Calculated properties

Calculations on AlGaSe5 (I-4) with r2SCAN+D3(BJ)-ATM (remark: doubtful) yield a m_h* (harmonic average over directions) of 0.663 mₑ.

Calculations on CdInGaSnAs4 (I-4) with HSE06 hybrid DFT yield a m_h* (harmonic average over directions) of 0.092 mₑ and an energy of mixing ΔE_mix (reference states: CdIn2SnAs4 and CdGa2SnAs4, both in space group I-42m) of -2.285 meV/atom.

Calculations on PbMg2SeTe2 (Cm) with r2SCAN meta-GGA yield a m_h* (harmonic average over directions) of 0.702 mₑ.

Calculations on Pb2BO3Br (P321) with DFT-LDA yield a m_h* (harmonic average over directions) of 1.054 mₑ, a modulus of rigidity (Hill average) of 16.85 GPa, a Hill-averaged Young's modulus of 43.99 GPa, a C11 of 78.88 GPa, a C12 of 48.48 GPa and a C13 of 18.79 GPa.

With MGGAC, we obtain for Ra2CdSeO6 (Fm-3m) (remark: doubtful) a m_h* (harmonic average over directions) of 1.980 mₑ.

With AM05, we obtain for Cs3RbN6Br2 (P4) (remark: doubtful) a m_h* (harmonic average over directions) of 3.222 mₑ.

With AM05, we obtain for Zn3CdC4N8 (R-3m) a m_h* (harmonic average over directions) of 0.769 mₑ.

Calculations on InAl3As2Sb2 (Cm) with DFT-LDA yield a m_h* (harmonic average over directions) of 0.189 mₑ.

Calculations on InGa2Al2N5 (Cm) with r2SCAN meta-GGA (remark: doubtful) yield a m_h* (harmonic average over directions) of 0.967 mₑ.

With vdW-DF-cx, we obtain for TlCu2InCl6 (R-3) (remark: doubtful) a m_h* (harmonic average over directions) of 5.398 mₑ.

With DFT (PBEsol), we obtain for SrBaZnN2 (I4mm) a m_h* (harmonic average over directions) of 0.669 mₑ, a modulus of rigidity (Hill average) of 28.83 GPa, a Hill-averaged Young's modulus of 75.25 GPa, a C11 of 102.9 GPa and a C12 of 31.81 GPa.

Calculations on K2ScF5 (P4/mmm) with HSE06 hybrid DFT (remark: doubtful) yield a m_h* (harmonic average over directions) of 4.673 mₑ.

With r2SCAN+rVV10, we obtain for InAl4As2Sb3 (Cm) a m_h* (harmonic average over directions) of 0.204 mₑ.

Calculations on CsNO3 (R3m) with HSE06 hybrid DFT (remark: doubtful) yield a m_h* (harmonic average over directions) of 9.120 mₑ.

Calculations on Sr4GeTeI2 (P2/m) with HISS (remark: doubtful) yield a m_h* (harmonic average over directions) of 0.490 mₑ.

With r2SCAN meta-GGA, we obtain for Zn2Cd3S3Se2 (R3m) a m_h* (harmonic average over directions) of 0.388 mₑ.

With r2SCAN+SOC, we obtain for FrCdCl3 (Pm-3m) (remark: doubtful) a m_h* (harmonic average over directions) of 0.652 mₑ.

With GLLB-SC, we obtain for CaPbTe2 (R-3m) a m_h* (harmonic average over directions) of 0.345 mₑ.

With DFT (PBEsol), we obtain for K3LiO2 (Pn-3m) a m_h* (harmonic average over directions) of 3.841 mₑ and a maximum zone-centre vibrational frequency of the computational cell of 354.2 cm⁻¹.

With r2SCAN+SOC, we obtain for Pt4I5Br3 (P1) (remark: doubtful) a m_h* (harmonic average over directions) of 2.693 mₑ.

Calculations on K2Zn2STe2 (C2/m) with TASK yield a m_h* (harmonic average over directions) of 0.611 mₑ.

Calculations on Cd2BeS2Te (I-4m2) with AK13 yield a m_h* (harmonic average over directions) of 0.595 mₑ.

With DFT (PBEsol), we obtain for YAgS2 (P2/m) a m_h* (harmonic average over directions) of 0.413 mₑ, a modulus of rigidity (Hill average) of 23.00 GPa, a Hill-averaged Young's modulus of 61.39 GPa, a Poisson's ratio (Voigt–Reuss–Hill average) of 0.335 and a longitudinal sound velocity v_l (polycrystalline) of 4.368 km s⁻¹.

Calculations on Bi2Sb2SeTe5 (C2/m) with r2SCAN+D4 yield a m_h* (harmonic average over directions) of 0.174 mₑ and an energy of mixing ΔE_mix (reference states: Sb4SeTe5 and Bi4SeTe5, both in space group C2/m) of 6.411 meV/atom.